1. monoclinic PtSSe in Cm: r2SCAN+D3(BJ) average distance from Se to its 3 nearest neighbors 2.501 Å